Calculated properties

## ScOI [C2/m, no. 12]
r2SCAN+rVV10 results
shear modulus: 20.5 GPa
Young's modulus: 52.0 GPa
Poisson ratio: 0.27
density: 4.67 g/cm³
hydrostatic bulk modulus: 28.9 GPa
universal anisotropy index: 8.7

## Ag2GaBO4 [I-4, no. 82]
r²SCAN results
shear modulus: 33.7 GPa
Young's modulus: 94.1 GPa
Poisson ratio: 0.40
density: 6.65 g/cm³
hydrostatic bulk modulus: 151 GPa
universal anisotropy index: 0.34